First-principles data

[r2SCAN] orthorhombic ordered VMo0.75W0.25 (Fmmm, no. 69): mean distance from W to its 8 nearest neighbours = 2.658 Å